formula & system & method & remark & result \\
\hline
Chevrel-phase LaMo$_{6}$S$_{8}$ & structure optimized with r2SCAN & PBEsol + Boltzmann transport with a constant relaxation time & the same calculation in r2SCAN missed its lab check on Hall coefficients for a constant mean free path; so anisotropic that a polycrystal's value can lie far from the mean & ordinary Hall coefficient for B ∥ a and ω$_{cτ}$ ≪ 1 at 295 K (R$_{H}$ < 0 for electrons) 9.67 ×10⁻¹⁰ m³/C; ordinary Hall coefficient R$_{0}$ in the low-field limit (T = 295 K, H ∥ c, negative for electrons) 53.0 ×10⁻¹⁰ m³/C; orientationally averaged weak-field ordinary Hall coefficient at 295 K 24.1 ×10⁻¹⁰ m³/C \\
adatom of W on free-standing monolayer WS2 (2H) under 2% biaxial compression & - & rev-vdW-DF2 & the same atoms are lower as another defect; not checked against measurements & E$_{f}$(q = 0), μ_W = μ(bcc W) 7.16 eV; formation energy in charge state 0 with the chemical potentials at the W-rich limit 7.16 eV; formation energy in charge state 0 with the chemical potentials at the S-rich limit 9.61 eV \\
bare C54-TiSi$_{2}$(001) slab & reaction Ru(dmbd)(CO)3 → Ru(dmbd)(CO)2* + CO* (Ru(dmbd)(CO)3 = tricarbonyl(2,3-dimethylbutadiene)ruthenium), cell footprint 1.57 nm², gas pressure set to 10 Pa & transition-state theory on r²SCAN+rVV10 & this method missed its lab check on sticking probabilities; other bonds change too; the product can fall back, so it assumes a further step that takes 1 s; the slab has a lower form & base-10 logarithm of the per-site net rate in s⁻¹ at 150 °C, assuming no competing reactions 0.0; base-10 logarithm of the per-site net rate in s⁻¹ at 250 °C, assuming no competing reactions -0.2; base-10 logarithm of the per-site net rate in s⁻¹ at 350 °C, assuming no competing reactions -0.3; base-10 logarithm of the per-site net rate in s⁻¹ at 450 °C, assuming no competing reactions -0.4 \\
single-silanol-terminated (101) surface of α-cristobalite SiO$_{2}$ with a hydroxyl density of 4.9 nm⁻² & etch step (*O)2SnF2 + HCl(g) → (*O)SnClF2 + *OH (HCl breaking the Sn-O back bond; once the site has reacted with 1 HF; Sn in place of the reacting Si atom; the site also has a dative bond to *OH), simulation box with 1.63 nm² in-plane area & r²SCAN+rVV10 & not checked against measurements; a lower adsorbed state, with the proton already passed, may exist & E$_{ads}$ = E(surface + reactant) − E(surface) − E(reactant) -0.64 eV \\
substoichiometric polar Pca2_1 HfO$_{2}$ with uncompensated oxygen vacancies occupying 3.12% of the O sublattice & (111) film, biaxial misfit strain +2%, Hf$_{32}$O$_{62}$ computational cell, one domain, axis 1 longest, P defined relative to fluorite and pointing along axis 3 & PBEsol & not checked against measurements & piezoelectric charge constant d$_{33}$,f of a clamped film, perpendicular to the film plane -0.75 pm/V \\
hydroxylated monoclinic ZrO$_{2}$($\bar{1}$11) with 4.5 bridging OH nm⁻² & MoO2Cl2 adsorbed on a full inhibitor layer of butylphosphonic acid (bound by BuPO3H2 + OH* → PC4H10O3* + H2O; 4.5 per nm²), less one molecule per cell,, cell footprint 1.33 nm², gas pressure set to 10 Pa & transition-state theory on rev-vdW-DF2//r²SCAN+rVV10 & not checked against measurements; the reference layer relaxed to a lower form; with estimated vibrations & log10 of the equilibrium fractional coverage of the molecular (non-dissociated) precursor state at 400 °C, ignoring its reactions -11.1 \\
gaseous MoF5(hmds) & hmds: bis(trimethylsilyl)amido & PBE0-D3(BJ) & - & magnitude of the dipole moment 6.83 D; HOMO eigenvalue -8.42 eV; theoretical HOMO/LUMO gap, ΔE$_{H}$-L 4.20 eV; zero-point vibrational energy 635.7 kJ/mol; S°(298 K) 651 J/(mol K); harmonic vibrational frequency of the most intense IR band 675 cm-1 \\
amorphous indium zinc oxide with an atomic In:Zn ratio of 1:3 & O atom (bonded to 1 In and 3 Zn; 2.78 Å from the defect) at interstitial H (charge -1; as H on metal; nearest metals Zn at 1.6 Å, Zn at 1.7 Å, In at 2.7 Å, Zn at 2.7 Å and In at 2.8 Å) & r2SCAN & such values missed their lab check; a learned potential made the glass; usually not the lowest form at this charge & ¹⁷O QCC (C_Q) -3.33 MHz; EFG asymmetry parameter η 0.47 \\
hydroxylated α-Al$_{2}$O$_{3}$(0001) surface with 15.3 bridging OH groups per nm² & adsorbed product of the step O-H* + (O)2HfCl2* → (O)3HfCl* + HCl (earlier: HfCl4 binds at O-H and loses Cl as HCl, then the grafted group loses Cl as HCl to another O-H), at a coverage of 0.73/nm² & r²SCAN on r²SCAN+rVV10 geometries & the product may have lower forms & vacuum level with the adsorbate relative to that of the adsorbate-free surface 1.05 eV \\
gas-phase reaction TaCl4(NEtMe) → TaHCl4 + MeN=CHMe & - & PBE0-D3(BJ) & not checked against measurements & reaction enthalpy ΔH$_{r}$ at T = 298 K 197.5 kJ/mol; reaction entropy at 298 K and 1 bar 170 J/(mol K) \\
amorphous InGaZnO_x (In/Ga/Zn molar ratio 1/1/2) & Zn atom (bonded to 4 O at 1.89 to 2.10 Å), no defects, quench #6 & r²SCAN with semicore states & such values missed their lab check; a learned potential made the glass & ⁶⁷Zn quadrupolar coupling constant C_Q 27.0 MHz \\
a single Co adatom on Co(0001) with Ti in a quarter of its top layer & - & transition-state theory on r²SCAN+rVV10 with RPBE's prefactor & not checked against measurements; the added element's arrangement is assumed & hop frequency per pathway in the easiest direction at 25 °C 0.025 s⁻¹; hop frequency per pathway in the easiest direction at 100 °C 18 s⁻¹; hop frequency per pathway in the easiest direction at 250 °C 32000 s⁻¹; hop frequency per pathway in the easiest direction at 400 °C 2.1e+06 s⁻¹ \\
gaseous OsOF3⁻ & anion of: trifluorooxoosmium & ωB97M-V//ωB97X-D3(BJ) & - & ground-state spin multiplicity (2S + 1) 1 \\
SiCl$_{2}$OH adsorbate on the silicon-terminated (112) face of tetragonal-phase WSi$_{2}$ & - & rev-vdW-DF2 & some starts fell apart, so it may be short-lived & nearest surface Si distance from adsorbate O 1.83 Å; nearest surface W distance from adsorbate Si 2.50 Å; shortest bond from adsorbate Si to surface Si 2.67 Å; O-H bond length of the adsorbed species 0.98 Å; O-Si bond length of the adsorbed species 1.83 Å; Si-Cl bond length of the adsorbed species 2.10 Å \\
(111) slab in vacuum with 4 cation layers cleaved from bulk cubic HfO$_{2}$ (space group P$\bar{4}$3m) & adsorbate-free, no symmetry breaking allowed & r²SCAN+rVV10 & not checked against measurements; keeps its phase only while its symmetry is held; the k-mesh can miss a band edge & bulk-referenced EA on the higher-vacuum-level side of the slab 2.82 eV; χ (bulk CBM, lower-E$_{vac}$ side) 2.77 eV \\
gaseous HfH(NMe2)3 & name: tris(dimethylamido)hydridohafnium & r²SCAN-D4//ωB97X-D3(BJ) & not checked against measurements; more diffuse functions might bind the anion more; the ion is at best metastable & adiabatic electron affinity (AEA) -0.52 eV; anion VDE 0.29 eV \\